the reaction CH3C(CH3)O* → CH3CCH3* + O* on N/Ti-terminated TiN(100) by RPBE//rev-vdW-DF2 (remark: not checked against measurements) => surface reaction energy ΔE, each adsorbate in its own cell 0.46 eV
bare (0001) face of ruthenium, reaction HfCp(NMe2)3 → C11H22HfN3* + H* (by C-H scission; HfCp(NMe2)3 = (cyclopentadienyl)tris(dimethylamido)hafnium) at a full inhibitor layer of ethanol (bound by EtOH → C2H5O* + ½ H2; 5.7 per nm²), less one molecule per cell,, 1.57 nm² supercell by r2SCAN+rVV10 (remark: not checked against measurements; the inhibitors move aside, over an unknown barrier) => ΔE_rxn (separated reactants → adsorbed products) -0.17 eV
SiBr2CH3* fragmentation step giving CH3* + SiBr2* on an Mo(110) slab by rev-vdW-DF2 (remark: not checked against measurements) => surface reaction energy ΔE, each adsorbate in its own cell -1.45 eV
the reaction CH3C(C)OH* → CH3C(C)O* + H* on Rh(111) by r2SCAN+rVV10//rev-vdW-DF2 (remark: not checked against measurements; the slab's lower magnetic state isn't used) => surface reaction energy ΔE, each adsorbate in its own cell -0.05 eV
decomposition of surface-bound CoHCl to surface-bound CoCl and hydrogen adatom on Co(0001) by r2SCAN+rVV10//rev-vdW-DF2 (remark: this method puts whole depositions too far uphill) => surface reaction energy ΔE, each adsorbate in its own cell -0.27 eV
clean monoclinic HfO2(001) surface, etch step (*Cl)3(*O)(*OH)HfCl → the surface without it + HfCl4(g) (HfCl4 leaving; once the site has reacted with 4 HCl), 1.06 nm² surface cell by rev-vdW-DF2//r2SCAN+rVV10 (remark: not checked against measurements; it's only for a move to another site; the surface is metastable, as it has a lower form) => reaction energy to the adsorbed products, before desorption -1.09 eV
a-Al2O3 with a surface OH coverage of 7.2 per nm², reaction GeH4 → GeH3* + H*, 1.11 nm² supercell by r2SCAN+rVV10 (remark: not checked against measurements; one patch of a glass that a learned potential made; the slab has a lower form) => ΔE_rxn (separated reactants → adsorbed products) 0.80 eV
Nb(110) with 3.3 Cl per nm² on its terrace, etch step *NbO + *Cl → NbOCl(g) (the Nb is an adatom, and takes Cl from the terrace), 1.23 nm² cell by r2SCAN+rVV10 (remark: not checked against measurements; the open-shell product is less sure) => E_rxn to the isolated products 5.81 eV, product desorption energy 5.53 eV, product desorption energy, starting from its lowest-energy adsorption mode found 5.91 eV
bare (110) face of tungsten, reaction [C11H19O2]* + HfCl4 → Cl* + [C11H19O2]HfCl3* at a full inhibitor layer of 2,2,6,6-tetramethyl-3,5-heptanedione (enol) (bound by Hthd → C11H19O2* + ½ H2; 1.3 per nm²), 1.48 nm² supercell by optB88-vdW//r2SCAN+rVV10 (remark: not checked against measurements) => ΔE_rxn (separated reactants → adsorbed products) 0.39 eV
the reaction CH2CCH* → CH2C* + CH* on Ir(111) by r2SCAN+rVV10//rev-vdW-DF2 (remark: not checked against measurements) => surface reaction energy ΔE, each adsorbate in its own cell -0.77 eV
surface reaction Mo(NH)I2(ads) → MoI2(ads) + NH(ads) on Mo/N-terminated β-Mo2N(001) by rev-vdW-DF2 (remark: this method puts whole depositions too far uphill; the program warned about an electronic state) => surface reaction energy ΔE, each adsorbate in its own cell 0.04 eV
dissociation of adsorbed CHNH into adsorbed CNH and H on the Al/Ir-terminated IrAl(110) surface by optB88-vdW//rev-vdW-DF2 (remark: not checked against measurements) => surface reaction energy ΔE, each adsorbate in its own cell -0.20 eV
germanium (100) surface, 2×1 dimer reconstruction, with one hydrogen atom on each dimer atom, reaction Ge-H* + SiMe3(NMe2) → Ge-NMe2* + SiHMe3 (SiMe3(NMe2) = (dimethylamino)trimethylsilane), 1.28 nm² supercell by optB88-vdW//r2SCAN+rVV10 (remark: not checked against measurements) => ΔE_rxn (separated reactants → adsorbed products) -0.05 eV, ΔEr for non-interacting reactants going to non-interacting products 0.25 eV, desorption energy of the gaseous by-product 0.30 eV
a-SiO2 with a surface OH coverage of 4.1 per nm², reaction [C7H18NO2Si]* + Ru(tmm)(CO)3 → [C7H18NO2Si]Ru(tmm)(CO)2* + CO (Ru(tmm)(CO)3 = tricarbonyl(trimethylenemethane)ruthenium) at a full inhibitor layer of (3-aminopropyl)triethoxysilane (bound by APTES + H* → SiC7H18NO2* + C2H6O; 1.4 per nm²), less one molecule per cell,, 1.45 nm² supercell by HSE06-D3(BJ)//r2SCAN+rVV10 (remark: not checked against measurements; one patch of a glass that a learned potential made; the slab has a lower form) => ΔE_rxn (separated reactants → adsorbed products) 0.34 eV, ΔEr for non-interacting reactants going to non-interacting products 0.62 eV
Al(111) + 3.6 Br nm⁻² (terrace), etch step *AlBr + *Br → AlBr2(g) (the Al is an adatom, and takes Br from the terrace), 1.10 nm² surface cell by RPBE//r2SCAN+rVV10 (remark: not checked against measurements; another form of the site takes a further ligand with no barrier; the open-shell product is less sure) => E_rxn to the isolated products 1.08 eV
Pt(111) + 0.9 F nm⁻² (terrace), etch step *PtF + *F → PtF2(g) (the Pt is an adatom, and takes F from the terrace), 1.07 nm² surface cell by rev-vdW-DF2//r2SCAN+rVV10 (remark: not checked against measurements; its electronic state is in doubt; the open-shell product is less sure) => E_rxn to the isolated products 2.66 eV, product desorption energy, starting from its lowest-energy adsorption mode found 2.65 eV
BBB* → B2* + B* on the Si-terminated tetragonal MoSi2(112) surface by rev-vdW-DF2 (remark: not checked against measurements; the surface itself rearranges; an adsorbed atom has sunk below the surface) => surface reaction energy ΔE, each adsorbate in its own cell 0.25 eV
amorphous Si3N4 with surface densities of 4.3 NH2 and 4.3 NH per nm², reaction N-H* + MoCl5 → N-MoCl4* + HCl at a full inhibitor layer of butanoic acid (bound by nPrCOOH + NH2* → C4H7O2* + NH3; 4.3 per nm²), less one molecule per cell,, 1.16 nm² supercell by HSE06-D3(BJ)//r2SCAN+rVV10 (remark: not checked against measurements; its edge-sharing tetrahedra may be unusually reactive; one patch of a glass that a learned potential made; the separated products may be too high; the slab has a lower form) => ΔEr for non-interacting reactants going to non-interacting products 0.62 eV
Langmuir–Hinshelwood step Al(CH3CH(CH2)CH3)2* + RuCl2(CO)3* → Al(CH3CH(CH2)CH3)2Cl* + RuCl(CO)3* on the Al-terminated RuAl(100) slab by r2SCAN+rVV10//rev-vdW-DF2 (remark: this method puts whole depositions too far uphill) => surface reaction energy ΔE, each adsorbate in its own cell -1.31 eV
the reaction RuH2(PF3)2* → RuH2(PF3)* + PF3* on Ru/Si-terminated CsCl-type RuSi(110) by optB88-vdW//rev-vdW-DF2 (remark: this method puts whole depositions too far uphill) => surface reaction energy ΔE, each adsorbate in its own cell 0.02 eV
dissociation of adsorbed Al(CH3)ClI into adsorbed Al(CH3)I and Cl on the Al/Sc-terminated Al3Sc(111) surface by rev-vdW-DF2 (remark: this method puts whole depositions too far uphill) => surface reaction energy ΔE, each adsorbate in its own cell 0.01 eV
cleavage of adsorbed Si2Cl6 into 2 surface-bound SiCl3 fragments on the silicon-terminated (011) surface of IrSi (unit cell with b < a < c) by optB88-vdW//rev-vdW-DF2 (remark: not checked against measurements) => surface reaction energy ΔE, each adsorbate in its own cell -2.31 eV
reaction W((CH3)3CN)2(N(CH3)2)2* → W(CH3C(CH2)(CH3)N)((CH3)3CN)(N(CH3)2)2* + H* on Si-terminated tetragonal WSi2(112) by optB88-vdW//rev-vdW-DF2 (remark: this method puts whole depositions too far uphill) => surface reaction energy ΔE, each adsorbate in its own cell -0.92 eV
decomposition of surface-bound SiH(CH3)3 to surface-bound Si(CH3)3 and hydrogen adatom on Cu(111) by r2SCAN+rVV10//rev-vdW-DF2 (remark: not checked against measurements) => surface reaction energy ΔE, each adsorbate in its own cell -0.37 eV